DFT results

At the r²SCAN level, dilute-limit Si incorporation in ordered Hf0.5Zr1.5C (space group P-3m1) shows an E_sol(Si_C) of -0.05 eV, a ΔH_sol(Si on C site) at saturation of 2.41 eV and a volume change per Si atom substituting for C of 10.2 Å³.